DFT results

Task: estimate the GFN1-xTB (tight binding) result for SnGe8Si3 in Pmm2, No. 25 (remark: without LO-TO splitting).
Answer: highest optical phonon frequency at Γ 420 cm⁻¹

Q: What does PET-MAD-S 1.6 (machine-learned potential) give for AuCa2N in R-3m, No. 166 (remark: without LO-TO splitting)?
A: The highest optical phonon frequency at Γ is 406 cm⁻¹.

Q: What does PET-MAD-S 1.6 (machine-learned potential) give for AgZr2Si in P4/mmm, No. 123 (remark: without LO-TO splitting)?
A: The highest optical phonon frequency at Γ is 342 cm⁻¹.

Task: estimate the r2SCAN+D3(BJ) result for YLiCl4 in C2/m, No. 12 (remark: without LO-TO splitting).
Answer: highest optical phonon frequency at Γ 312 cm⁻¹